First-principles data

At the r2SCAN level, orthorhombic BaSrZr2O6 (space group Imm2) shows a ΔE_f of -3.58 eV per atom.
According to r2SCAN+U, CoMn2F6 (space group Pnnm) has a largest atomic magnetic moment of 4.26 μB, a μ_0M_s of 0.00 T and a ferromagnetic stabilization energy relative to the lowest competing magnetic order of -21 meV per magnetic atom.
According to r2SCAN, hexagonal Ti2Nb2C3S (space group P63/mmc) has a magnetization M of 0.00 μB per atom.
According to LAK, Li6AlP3 (space group Cm) has a ΔE_f of -0.78 eV per atom.
At the r2SCAN level, tetragonal Na3CrO4 (space group I-42m) shows a volume of 14.6 A^3/atom.
At the PBE level, GaTi4S8 (space group F-43m) shows a volume of 19.4 A^3/atom.
According to HSE06+D3, monoclinic Cs5(O2)F5 (space group C2/m) has a computed minimum direct band gap of 3.69 eV, a ρ of 4.11 g/cc and an energy above the lowest-energy combination of other phases of 61 meV atom⁻¹.
At the r2SCAN level, rhombohedral Mn2FeWO6 (space group R3) shows a computed electronic band gap of 0.26 eV.
At the r2SCAN level, hexagonal PuMoH9 (space group P-6m2) shows a magnetization M of 0.00 μB per atom.
According to r2SCAN, SmAcAl (space group Pnma) has a ρ of 6.99 g/cc, an energy above the lowest-energy combination of other phases of 82 meV atom⁻¹ and a DOS at E_F of 0.92 per eV per atom.
At the r2SCAN+rVV10 level, triclinic Na2Si5B50O18 (space group P1) shows a ρ of 2.61 g/cc, an energy above the lowest-energy combination of other phases of 38 meV atom⁻¹ and an E_coh of 6.41 eV per atom.
According to HSEsol, trigonal CsSb (space group P3121) has a computed electronic band gap of 1.46 eV. In the lab, CsSb (P212121) shows a band gap of 0.8 eV.